Simulation summary

PBEsol predicts that a V_Sc[0] center (12-fold site) in intermetallic Mg3Sc4Rh [P4/mmm] (supercell of 32 atoms) (remark: doubtful) has a net spin moment of the cell of 0.427 μB.

SOGGA11 gives a V_Zn[0] center (next to 3 S and 1 Se) in Mg2Zn3S4Se [Cm] (supercell of 30 atoms) (remark: doubtful: the moment doesn't fit the electron count, so bands are partly filled on this k-mesh) a net spin moment of the cell of 1.186 μB and a largest spin moment on one atom of 0.208 μB.

r2SCAN+rVV10 gives a Na_Ba center in barium nickel oxide Ba3NiO4 [R-3c] (1-in-12 replacement) a net spin moment of the cell of 9 μB and a largest spin moment on one atom of 1.544 μB.

r2SCAN-L predicts that Ba substituting for Ti in ilmenite NiTiO3 [R-3] (1 in 8) (remark: not the ground state) has a net spin moment of the cell of 14 μB and a largest spin moment on one atom of 1.578 μB.

LDA predicts that a Bi_Ge center in rutile GeO2 [P42/mnm] (1-in-8 replacement) (remark: doubtful) has a net spin moment of the cell of 0.249 μB and a largest spin moment on one atom of 0.084 μB.

PBEsol gives a Cu_Ga[0] center in copper mercury gallium selenide CuHg2GaSe4 [I-42m] (supercell of 32 atoms) (remark: doubtful: the moment doesn't fit the electron count, so bands are partly filled on this k-mesh) a net spin moment of the cell of 0.505 μB and a largest spin moment on one atom of 0.051 μB.

PBEsol gives Sc substituting for Cu in MgCu2SiS4 [Pmn21] (1 in 8) (remark: doubtful: the moment doesn't fit the electron count, so bands are partly filled on this k-mesh) a net spin moment of the cell of 1.638 μB and a largest spin moment on one atom of 0.512 μB.

r2SCAN gives a Cu_Zn center in magnesium zinc sulfide Mg2ZnS3 [Cc] (1-in-6 replacement) a net spin moment of the cell of 1 μB and a largest spin moment on one atom of 0.470 μB.

PBEsol gives a V_As[0] center in Ba2Mn2As2O [C2/m] (supercell of 28 atoms) (remark: doubtful: the moment doesn't fit the electron count, so bands are partly filled on this k-mesh) a net spin moment of the cell of 0.536 μB and a largest spin moment on one atom of 3.328 μB.

PBEsol+SOC gives a Na_Hf center in hafnon (HfSiO4) (1-in-6 replacement) (remark: doubtful: the moment doesn't fit the electron count, so bands are partly filled on this k-mesh) a net spin moment of the cell of 2.783 μB, a largest spin moment on one atom of 0.404 μB and a largest orbital moment on one atom, in size of 0.003 μB.

r2SCAN+rVV10 predicts that a Nb_Ge center in chalcopyrite ZnGeP2 [I-42d] (1-in-8 replacement) has a net spin moment of the cell of 1 μB and a largest spin moment on one atom of 0.562 μB.

rVV10 gives a Ca_i[0] center in calcium manganese bromide Ca2MnBr6 [P-31m] (supercell of 27 atoms) a net spin moment of the cell of 13 μB and a largest spin moment on one atom of 4.365 μB.

PBEsol gives a C_N center in potassium tantalum nitride KTaN2 [I-42d] (1-in-16 replacement) a net spin moment of the cell of 1 μB and a largest spin moment on one atom of 0.365 μB.

r2SCAN+D3(BJ)-ATM gives a Mo_Nb center in KNaLaNbO5 [P4/nmm] (1-in-4 replacement) a net spin moment of the cell of 1 μB.

SCAN predicts that a V_Cs[0] center (6-fold site) in cesium cobalt hydride Cs3CoH6 [Fm-3m] (supercell of 30 atoms) has a net spin moment of the cell of 1 μB and a largest spin moment on one atom of 0.730 μB.

r2SCAN+D3(BJ) gives a Li_La[0] center in double perovskite LiLa2ReO6 (supercell of 40 atoms) a net spin moment of the cell of 6 μB and a largest spin moment on one atom of 1.000 μB.

LDA gives a Pb_Tl center (site 2 of 2) in strontium thallium tin chloride SrTl2SnCl6 [R3] (1-in-8 replacement) a net spin moment of the cell of 0.997 μB and a largest spin moment on one atom of 0.245 μB.

rVV10 predicts that a Br_S center (site 2 of 10) in hafnium zirconium vanadium sulfide Hf2Zr2VS10 [P3m1] (1-in-30 replacement) (remark: doubtful: the moment doesn't fit the electron count, so bands are partly filled on this k-mesh) has a net spin moment of the cell of 2.769 μB and a largest spin moment on one atom of 1.188 μB.

r2SCAN-L predicts that a Ni_Cr center in sodium calcium chromium hydride NaCaCrH6 [F-43m] (1-in-4 replacement) (remark: doubtful: the moment doesn't fit the electron count, so bands are partly filled on this k-mesh) has a net spin moment of the cell of 9.333 μB and a largest spin moment on one atom of 2.768 μB.

r2SCAN+rVV10 gives a V_Ca[0] center in lithium calcium chloride LiCaCl3 [R3c] (supercell of 40 atoms) a net spin moment of the cell of 2 μB and a largest spin moment on one atom of 0.245 μB.

r2SCAN+D3(BJ)-ATM predicts that a V_Ca[0] center in barium calcium phosphide BaCa2P2 [P-3m1] (supercell of 45 atoms) has a net spin moment of the cell of 2 μB and a largest spin moment on one atom of 0.385 μB.

M05 gives a V_As[0] center (site 1 of 2) in Ga6NP3As2 [Pm] (supercell of 24 atoms) (remark: doubtful) a net spin moment of the cell of 0.000 μB and a largest spin moment on one atom of 0.000 μB.

HSE06 predicts that a V_S[0] center (next to 1 Ni) in a sheet of nickel tantalum sulfide NiTa2S6 (supercell of 27 atoms) (remark: doubtful) has a net spin moment of the cell of 2 μB.

PBEsol gives a Sc_Zr center in zirconium niobium oxide ZrNb3O6 [R-3] (1-in-4 replacement) (remark: doubtful: the moment doesn't fit the electron count, so bands are partly filled on this k-mesh) a net spin moment of the cell of 0.710 μB and a largest spin moment on one atom of 0.049 μB.

r2SCAN gives Cu substituting for Ca (next to 5 Br and 1 Cl) in Ca2Br3Cl [Pm] (1 in 8) a net spin moment of the cell of 0.998 μB and a largest spin moment on one atom of 0.527 μB.

HSE06 gives a Pd_Co center in intermetallic Ir7Co [Fm-3m] (1-in-4 replacement) (remark: doubtful) a net spin moment of the cell of 10.95 μB.

r2SCAN+D3(BJ)-ATM gives a Cu_Ge[0] center in CuGeF6 [P-1] (supercell of 32 atoms) a net spin moment of the cell of 7 μB and a largest spin moment on one atom of 1.188 μB.

r2SCAN+D4 predicts that a Ga_Hg center in ordered Mg0.75Hg0.25Te [P-43m] (1-in-4 replacement) has a net spin moment of the cell of 0.926 μB and a largest spin moment on one atom of 0.210 μB.

r2SCAN+rVV10 predicts that a Re_Tc center in silver technetium iodide Ag2TcI6 [R-3] (1-in-4 replacement) (remark: doubtful: the cells may be in different spin or electronic states, so their differences needn't come from the stated change) has a net spin moment of the cell of 6 μB.

PBEsol gives a Zn-on-B substitution in a sheet of B2 O6 U1 (substitution level 1/6) a net spin moment of the cell of 1 μB and a largest spin moment on one atom of 0.204 μB.

r2SCAN gives an In_Co center (site 2 of 2) in Co2B2O5 [P-1] (1-in-8 replacement) a net spin moment of the cell of 20 μB and a largest spin moment on one atom of 2.624 μB.

LDA gives a S_N center (site 1 of 3) in strontium magnesium chromium nitride SrMg2CrN4 [Pmn21] (1-in-16 replacement) a net spin moment of the cell of 1 μB and a largest spin moment on one atom of 0.559 μB.